We ran scalar-relativistic MP2 on an isolated pair of neutral S and La atoms (lowest electronic state found, head-on collision, by centre-of-mass energy) (remark: not checked against measurements) and found that its distance of closest approach at 1000 eV is 0.583 angstrom. When a two-atom system of uncharged Sc and I in free space (lowest state found, head-on (180° c.m. scattering), c.m. energies) is calculated with scalar-relativistic LDA (remark: not checked against measurements), the distance of closest approach at 1000 eV is 0.609 angstrom and the distance of closest approach at 3000 eV is 0.4216 angstrom. When a two-atom system of uncharged Li and Hf in free space (lowest state found, head-on (180° c.m. scattering), c.m. energies) is calculated with scalar-relativistic Hartree-Fock (remark: not checked against measurements), the distance of closest approach at 300 eV is 0.530 angstrom, the distance of closest approach at 1000 eV is 0.3452 angstrom and the distance of closest approach at 3000 eV is 0.2174 angstrom. We ran scalar-relativistic PBE0 on a two-atom system of uncharged Ti and Re in free space (lowest state found, head-on (180° c.m. scattering), c.m. energies) (remark: not checked against measurements; lacks spin-orbit coupling, which matters here) and found that its distance of closest approach at 1 eV is 1.592 angstrom, its distance of closest approach at 3 eV is 1.529 angstrom, its distance of closest approach at 10 eV is 1.410 angstrom, its distance of closest approach at 30 eV is 1.254 angstrom and its distance of closest approach at 100 eV is 1.043 angstrom. When an isolated pair of neutral Y and Nb atoms (lowest electronic state found, head-on collision, by centre-of-mass energy) is calculated with scalar-relativistic PBE0 (remark: not checked against measurements), the distance of closest approach at 1000 eV is 0.652 angstrom and the distance of closest approach at 3000 eV is 0.4658 angstrom. We ran scalar-relativistic MP2 on a two-atom system of uncharged Cr and Br in free space (lowest state found, head-on (180° c.m. scattering), c.m. energies) (remark: not checked against measurements; less sure, as one determinant describes the pair poorly) and found that its distance of closest approach at 100 eV is 1.028 angstrom. When a two-atom system of uncharged Ge and Pb in free space (lowest state found, head-on (180° c.m. scattering), c.m. energies) is calculated with scalar-relativistic LDA (remark: not checked against measurements), the distance of closest approach at 300 eV is 0.931 angstrom, the distance of closest approach at 1000 eV is 0.691 angstrom and the distance of closest approach at 3000 eV is 0.507 angstrom. We ran scalar-relativistic ωB97M-V on a two-atom system of uncharged Cl and Ni in free space (lowest state found, head-on (180° c.m. scattering), c.m. energies) (remark: not checked against measurements) and found that its distance of closest approach at 1000 eV is 0.4842 angstrom and its distance of closest approach at 3000 eV is 0.3245 angstrom. We ran scalar-relativistic LDA on a two-atom system of uncharged Fe and Mo in free space (lowest state found, head-on (180° c.m. scattering), c.m. energies) (remark: not checked against measurements) and found that its distance of closest approach at 1000 eV is 0.595 angstrom and its distance of closest approach at 3000 eV is 0.4153 angstrom. When a two-atom system of uncharged Al and Pd in free space (lowest state found, head-on (180° c.m. scattering), c.m. energies) is calculated with scalar-relativistic MP2 (remark: not checked against measurements), the distance of closest approach at 1 eV is 1.654 angstrom, the distance of closest approach at 3 eV is 1.582 angstrom, the distance of closest approach at 10 eV is 1.430 angstrom, the distance of closest approach at 30 eV is 1.234 angstrom, the distance of closest approach at 100 eV is 0.994 angstrom and the distance of closest approach at 300 eV is 0.756 angstrom. We ran scalar-relativistic Hartree-Fock on a two-atom system of uncharged Sc and Pb in free space (lowest state found, head-on (180° c.m. scattering), c.m. energies) (remark: not checked against measurements; lacks spin-orbit coupling, which matters here) and found that its distance of closest approach at 1 eV is 2.321 angstrom, its distance of closest approach at 3 eV is 2.143 angstrom, its distance of closest approach at 10 eV is 1.834 angstrom, its distance of closest approach at 30 eV is 1.519 angstrom and its distance of closest approach at 100 eV is 1.180 angstrom. When a two-atom system of uncharged Cu and Hg in free space (lowest state found, head-on (180° c.m. scattering), c.m. energies) is calculated with scalar-relativistic ωB97M-V (remark: not checked against measurements), the distance of closest approach at 1000 eV is 0.666 angstrom and the distance of closest approach at 3000 eV is 0.4905 angstrom. We ran scalar-relativistic MP2 on an isolated pair of neutral Cd and Pt atoms (lowest electronic state found, head-on collision, by centre-of-mass energy) (remark: not checked against measurements; lacks spin-orbit coupling, which matters here) and found that its distance of closest approach at 1 eV is 1.989 angstrom, its distance of closest approach at 3 eV is 1.896 angstrom, its distance of closest approach at 10 eV is 1.726 angstrom, its distance of closest approach at 30 eV is 1.514 angstrom and its distance of closest approach at 100 eV is 1.247 angstrom. We ran scalar-relativistic r²SCAN on a homonuclear pair of neutral manganese atoms in isolation (lowest state found, head-on (180° c.m. scattering), c.m. energies) (remark: not checked against measurements) and found that its distance of closest approach at 1000 eV is 0.510 angstrom and its distance of closest approach at 3000 eV is 0.3501 angstrom. When a two-atom system of uncharged Al and Fe in free space (lowest state found, head-on (180° c.m. scattering), c.m. energies) is calculated with scalar-relativistic Hartree-Fock (remark: not checked against measurements), the distance of closest approach at 1 eV is 2.174 angstrom, the distance of closest approach at 3 eV is 1.864 angstrom, the distance of closest approach at 10 eV is 1.488 angstrom, the distance of closest approach at 30 eV is 1.173 angstrom, the distance of closest approach at 100 eV is 0.897 angstrom and the distance of closest approach at 300 eV is 0.664 angstrom. When a two-atom system of uncharged Co and Sr in free space (lowest state found, head-on (180° c.m. scattering), c.m. energies) is calculated with scalar-relativistic r²SCAN (remark: not checked against measurements), the distance of closest approach at 300 eV is 0.799 angstrom, the distance of closest approach at 1000 eV is 0.587 angstrom and the distance of closest approach at 3000 eV is 0.4075 angstrom. When a two-atom system of uncharged Ga and Cs in free space (lowest state found, head-on (180° c.m. scattering), c.m. energies) is calculated with scalar-relativistic ωB97M-V (remark: not checked against measurements), the distance of closest approach at 1 eV is 2.389 angstrom, the distance of closest approach at 3 eV is 2.145 angstrom, the distance of closest approach at 10 eV is 1.808 angstrom, the distance of closest approach at 30 eV is 1.491 angstrom, the distance of closest approach at 100 eV is 1.160 angstrom and the distance of closest approach at 300 eV is 0.901 angstrom. When a two-atom system of uncharged Zr and Pb in free space (lowest state found, head-on (180° c.m. scattering), c.m. energies) is calculated with scalar-relativistic MP2 (remark: not checked against measurements; lacks spin-orbit coupling, which matters here; less sure, as one determinant describes the pair poorly), the distance of closest approach at 10 eV is 1.816 angstrom. When an isolated pair of neutral S and Te atoms (lowest electronic state found, head-on collision, by centre-of-mass energy) is calculated with scalar-relativistic r²SCAN (remark: not checked against measurements), the distance of closest approach at 1000 eV is 0.580 angstrom. We ran scalar-relativistic Hartree-Fock on a two-atom system of uncharged Ne and Tc in free space (lowest state found, head-on (180° c.m. scattering), c.m. energies) (remark: not checked against measurements) and found that its distance of closest approach at 1000 eV is 0.477 angstrom and its distance of closest approach at 3000 eV is 0.3115 angstrom. We ran scalar-relativistic CCSD(T) on a two-atom system of uncharged H and Cs in free space (lowest state found, head-on (180° c.m. scattering), c.m. energies) (remark: not checked against measurements) and found that its distance of closest approach at 1 eV is 1.596 angstrom, its distance of closest approach at 3 eV is 1.428 angstrom, its distance of closest approach at 10 eV is 1.141 angstrom, its distance of closest approach at 30 eV is 0.856 angstrom, its distance of closest approach at 100 eV is 0.580 angstrom and its distance of closest approach at 300 eV is 0.3731 angstrom. When a two-atom system of uncharged H and Co in free space (lowest state found, head-on (180° c.m. scattering), c.m. energies) is calculated with scalar-relativistic PBE0 (remark: not checked against measurements), the distance of closest approach at 1000 eV is 0.1547 angstrom and the distance of closest approach at 3000 eV is 0.0766 angstrom. When a two-atom system of uncharged He and S in free space (lowest state found, head-on (180° c.m. scattering), c.m. energies) is calculated with scalar-relativistic MP2 (remark: not checked against measurements), the distance of closest approach at 1000 eV is 0.1762 angstrom and the distance of closest approach at 3000 eV is 0.0893 angstrom. When an isolated pair of neutral Ge atoms (lowest electronic state found, head-on collision, by centre-of-mass energy) is calculated with scalar-relativistic Hartree-Fock (remark: not checked against measurements), the distance of closest approach at 1000 eV is 0.582 angstrom and the distance of closest approach at 3000 eV is 0.4048 angstrom. We ran scalar-relativistic MP2 on a two-atom system of uncharged He and Cs in free space (lowest state found, head-on (180° c.m. scattering), c.m. energies) (remark: not checked against measurements) and found that its distance of closest approach at 1 eV is 2.109 angstrom, its distance of closest approach at 3 eV is 1.769 angstrom, its distance of closest approach at 10 eV is 1.387 angstrom, its distance of closest approach at 30 eV is 1.033 angstrom, its distance of closest approach at 100 eV is 0.721 angstrom and its distance of closest approach at 300 eV is 0.4888 angstrom. We ran scalar-relativistic r²SCAN on a two-atom system of uncharged Mn and As in free space (lowest state found, head-on (180° c.m. scattering), c.m. energies) (remark: not checked against measurements) and found that its distance of closest approach at 1000 eV is 0.544 angstrom and its distance of closest approach at 3000 eV is 0.384 angstrom. We ran scalar-relativistic LDA on a two-atom system of uncharged F and Ru in free space (lowest state found, head-on (180° c.m. scattering), c.m. energies) (remark: not checked against measurements) and found that its distance of closest approach at 1 eV is 1.362 angstrom, its distance of closest approach at 3 eV is 1.322 angstrom, its distance of closest approach at 10 eV is 1.224 angstrom, its distance of closest approach at 30 eV is 1.066 angstrom, its distance of closest approach at 100 eV is 0.848 angstrom and its distance of closest approach at 300 eV is 0.655 angstrom. We ran scalar-relativistic MP2 on an isolated pair of neutral Zn and Ba atoms (lowest electronic state found, head-on collision, by centre-of-mass energy) (remark: not checked against measurements) and found that its distance of closest approach at 1 eV is 2.749 angstrom, its distance of closest approach at 3 eV is 2.251 angstrom, its distance of closest approach at 10 eV is 1.781 angstrom, its distance of closest approach at 30 eV is 1.449 angstrom, its distance of closest approach at 100 eV is 1.133 angstrom and its distance of closest approach at 300 eV is 0.889 angstrom. When a two-atom system of uncharged Li and Ar in free space (lowest state found, head-on (180° c.m. scattering), c.m. energies) is calculated with scalar-relativistic CCSD(T) (remark: not checked against measurements), the distance of closest approach at 1 eV is 1.820 angstrom, the distance of closest approach at 3 eV is 1.541 angstrom, the distance of closest approach at 10 eV is 1.246 angstrom, the distance of closest approach at 30 eV is 0.960 angstrom, the distance of closest approach at 100 eV is 0.624 angstrom and the distance of closest approach at 300 eV is 0.4127 angstrom. We ran scalar-relativistic Hartree-Fock on a two-atom system of uncharged S and Cl in free space (lowest state found, head-on (180° c.m. scattering), c.m. energies) (remark: not checked against measurements) and found that its distance of closest approach at 1 eV is 1.642 angstrom, its distance of closest approach at 3 eV is 1.554 angstrom, its distance of closest approach at 10 eV is 1.392 angstrom, its distance of closest approach at 30 eV is 1.197 angstrom, its distance of closest approach at 100 eV is 0.945 angstrom and its distance of closest approach at 300 eV is 0.670 angstrom. We ran scalar-relativistic r²SCAN on a two-atom system of uncharged Pd and I in free space (lowest state found, head-on (180° c.m. scattering), c.m. energies) (remark: not checked against measurements) and found that its distance of closest approach at 1 eV is 1.937 angstrom, its distance of closest approach at 3 eV is 1.856 angstrom, its distance of closest approach at 10 eV is 1.691 angstrom, its distance of closest approach at 30 eV is 1.482 angstrom, its distance of closest approach at 100 eV is 1.222 angstrom and its distance of closest approach at 300 eV is 0.980 angstrom. When a two-atom system of uncharged Rb and Hf in free space (lowest state found, head-on (180° c.m. scattering), c.m. energies) is calculated with scalar-relativistic ωB97M-V (remark: not checked against measurements; lacks spin-orbit coupling, which matters here), the distance of closest approach at 1 eV is 2.517 angstrom, the distance of closest approach at 3 eV is 2.175 angstrom, the distance of closest approach at 10 eV is 1.822 angstrom, the distance of closest approach at 30 eV is 1.515 angstrom and the distance of closest approach at 100 eV is 1.195 angstrom.